radium telluride, (110)-oriented film, thickness of about 13 Å, with substitution of the outermost Ra by Ba by PBEsol -> ionization potential (IP) 3.93 eV